Computed values

Task: estimate the r²SCAN result for an O atom (bonded to 1 In and 2 Zn; 2.92 Å from the defect) at interstitial H (charge -1; as H on metal; nearest metals Ga at 1.6 Å, In at 2.2 Å, Zn at 3.5 Å, Zn at 3.8 Å and In at 4.0 Å) in a-InGaZnO₄ at a low density of 4.75 g/cm³ (remark: not checked against measurements; a learned potential made the glass; usually not the lowest form at this charge; without the cell's charged background, about 0.2 eV higher per unit of positive charge; with the core hole its sign may differ).
Answer: initial-state O 1s binding-energy shift (relative to its element's mean in the defect-free film) -0.57 eV and initial-state O 1s binding-energy shift (relative to the same atom without the defect) -0.18 eV

Q: What does rev-vdW-DF2 give for SiH₂SiH₂* → 2 SiH₂* on the Si-terminated (112) surface of tetragonal WSi₂ (remark: not checked against measurements)?
A: The reaction energy (each species adsorbed separately) is -0.17 eV.

Task: estimate the r2SCAN+rVV10 result for zinc blende Al0.67Sc0.33N with La on 8.33% of the cation sites (stress-free, one quasi-random Al28Sc16La4N48 cell).
Answer: mean Bader charge of Al 2.48 e, mean Bader charge of Sc 1.86 e, mean Bader charge of La 1.77 e and mean Bader charge of N -2.21 e

Task: estimate the ωB97M-V//ωB97X-D3(BJ) result for the gas-phase ion-pair formation e⁻ + SiH3(nBu) → SiH3⁻ + nBu⁺ (rearranged) + e⁻ (remark: not checked against measurements).
Answer: thermochemical threshold energy at 0 K 9.16 eV

Task: estimate the r2SCAN+rVV10 result for S substituting for Si at the coincidence interface of C54 TiSi2(001) with two sheets of graphene (one solute atom per 0.59 nm², matched at 1:4 surface cells, rotated by 0.1°, graphene strained by -2.8% and -3.4%, with a the shortest axis and c the longest) (remark: the same calculation in r2SCAN missed its lab check; an idealized interface, with no sites tried inside the graphene).
Answer: Rice-Wang change in the work of separation per solute atom (negative if embrittling) (solute on the TiSi2 fracture surface) -0.15 eV and change in the work of separation per area (solute on the TiSi2 fracture surface) -0.04 J/m²

Task: estimate the r2SCAN-D4//ωB97X-D3(BJ) result for gaseous WH2Cl3⁻ (triplet, anion of: trichlorodihydridotungsten) (remark: the singlet is spin-contaminated, so the true gap is probably about twice this).
Answer: electronic energy of the singlet relative to the triplet 0.33 eV

Task: estimate the scalar-relativistic r2SCAN result for a two-atom system of uncharged Ar and Hg in free space (for the lowest state found, signed by the polarity of the mercury end).
Answer: dipole moment (1.3 Å apart) -3.20 D, dipole moment (1.4 Å apart) -3.67 D, dipole moment (1.5 Å apart) -3.94 D, dipole moment (1.6 Å apart) -4.03 D, dipole moment (1.8 Å apart) -3.78 D and dipole moment (2 Å apart) -3.20 D

Q: What does a collision-limit estimate on r2SCAN-D4//PBE0-D3(BJ) with Lindemann falloff give for the gas-phase reaction N(CH3)3 → N(CH3)2 + CH3 (remark: not checked against measurements)?
A: The log10 of an upper bound on the rate constant in s⁻¹ (300 °C, in 100 Pa of N2) is -6.7.

Task: estimate the PBEsol ΔSCF on r2SCAN+rVV10 geometries result for a Cl atom (bonded to 3 Co of the surface; one of 3 alike) of reacted Si2Cl6 (split into Cl3Si2 (on Co) and 3 × Cl (on Co)) on adsorbate-free Co (0001) facet (adsorption density 1.19 nm⁻²) (remark: its lab check passed, but had no case like this; other products may be lower).
Answer: core-level Cl 2p3/2 binding energy (from the Fermi level, calibrated to one measured line) 198.58 eV

Task: estimate the harmonic transition-state theory on rev-vdW-DF2 result for the reaction SiCl2I2* → SiCl2I* + I* on Si-terminated ZrSi2(021) (axes c < a < b) (remark: this method missed its lab check on barriers; the saddle is mainly another motion than the bond's breaking).
Answer: log10 of the forward rate constant in s⁻¹ (200 °C) 11.7, log10 of the forward rate constant in s⁻¹ (300 °C) 11.7, log10 of the forward rate constant in s⁻¹ (400 °C) 11.7, log10 of the backward rate constant in s⁻¹ (300 °C, per site at unit coverages) -3.0 and log10 of the reaction probability per collision from the gas (300 °C) 0.0

Task: estimate the PBE0-D3(BJ)//ωB97X-D3(BJ) result for gaseous InMe(dmp) (name: (3-dimethylaminopropyl)(methyl)indium) (remark: not checked against measurements).
Answer: vertical ionization energy 5.85 eV, adiabatic ionization energy 4.87 eV, vertical electron affinity 0.24 eV, adiabatic electron affinity 0.79 eV and anion vertical detachment energy 1.12 eV

Task: estimate the a collision-limit estimate on CCSD(T)//PBE0-D3(BJ) result for the gas-phase reaction InH2(SiH3) → InH2 + SiH3 (remark: not checked against measurements).
Answer: log10 of an upper bound on the high-pressure rate constant in s⁻¹ (200 °C) -12.4, log10 of an upper bound on the high-pressure rate constant in s⁻¹ (300 °C) -7.4 and log10 of an upper bound on the high-pressure rate constant in s⁻¹ (400 °C) -4.0